1. TiO2 (titanium dioxide) (Pbca), (410)-oriented surface: r²SCAN surface formation energy 1.17 J m-2 [experimental value: TiO2 (rutile, P42/mnm): mean surface energy 2.2 J/m² (surface enthalpy)]
2. LuTi2N2 (Immm), (001) surface: GGA-PBEsol work function φ 2.46 eV
3. Ta2O5 (tantalum pentoxide) (C2): G0W0 from r2SCAN bandgap calculated with G0W0 3.91 eV [experimental value: Ta2O5 (phase not stated): band gap 4.0 eV (approximate)]
4. ordered Na0.5Li0.5AcOTe (Pccm): r2SCAN+rVV10 bulk modulus 53 GPa
5. LaBN2 (P-1): r²SCAN net magnetic moment μ 0.00 μB per atom
6. OsP4Si2 (001) surface (P1): r²SCAN surface formation energy 1.39 J m-2
7. Cu2O11Te2W4 (Immm): r²SCAN density 7.03 g/cm³, E_hull (compound itself excluded from the hull) 67 meV atom⁻¹, crystal binding energy relative to isolated atoms 5.74 eV atom⁻¹, electronic density of states at the Fermi level N(EF) 0.21 per eV per atom
8. CaLiMo6NaSe8 (P1): r²SCAN volume per atom 21.3 Å^3/atom
9. LiAl7O2N6 (Pmc21): r²SCAN net magnetic moment μ 0.00 μB per atom
10. BaCoN (P4/mmm): r²SCAN G-modulus 40 GPa, elastic modulus 103 GPa
11. Al15As15Ge2S16Zn16 (R3m): r2SCANh volume per atom 21.3 Å^3/atom
12. La2O2Te2Zn (P-4m2): HSEsol calculated direct gap Eg^dir 2.66 eV, calculated band-gap energy (incl. SOC) 2.12 eV, density 6.52 g/cm³, E_hull (compound itself excluded from the hull) 28 meV atom⁻¹
13. C4Eu3Ir (C2/m): r2SCAN+rVV10 (remark: the magnetic order is undecided) largest local moment 6.68 Bohr magnetons, magnetization 1.80 T, magnitude of the spin polarization at the Fermi level 32 %, lowest energy among non-FM spin configurations, referenced to FM 3 meV per magnetic atom
14. Zn4Ta2O9 (P-3c1), interstitial H: r2SCAN, against HSE06's band edges donor energy level below the bottom of the conduction band 1.38 eV, acceptor charge transition level referenced to the VBM 3.38 eV, depth of the deepest CTL from the closest band edge 1.38 eV, formation energy of H_i⁺ at the VBM relative to H2 gas -1.75 eV
15. In5N6Nb4Zr5 (P3m1): r²SCAN volume per atom 15.6 Å^3/atom
16. CoMn2Ti3(PO4)6 (R3): r2SCAN+U bulk modulus 129 GPa
17. N3V32 (10-3) surface (P2/m): r²SCAN surface formation energy 2.75 J m-2
18. As3Bi4Te (Pm): r2SCAN+rVV10 ΔEf -0.02 eV atom⁻¹
19. Cr4LiN5 (P-1): r²SCAN largest local moment 2.17 Bohr magnetons, magnetization 0.21 T, magnitude of the spin polarization at the Fermi level 23 %, lowest energy among non-FM spin configurations, referenced to FM -95 meV per magnetic atom
20. ErCl2 (erbium dichloride) (P63/mmc): r2SCAN+D4 (remark: 4f moments left out) net magnetic moment μ 0.00 μB per atom
21. BaCd2Cu2P4Sr2 (P-3): HSE06 ΔEf -0.80 eV atom⁻¹
22. Zr3Al2N2 (R-3m): r²SCAN ΔEf -1.15 eV atom⁻¹
23. Cd3Cs2S4 (P42/mcm): r2SCAN+rVV10 density 4.68 g/cm³, crystal binding energy relative to isolated atoms 3.01 eV atom⁻¹
24. Zn2AlSiPSe4 (C2221): r²SCAN density 4.36 g/cm³, E_hull (compound itself excluded from the hull) 21 meV atom⁻¹, crystal binding energy relative to isolated atoms 3.48 eV atom⁻¹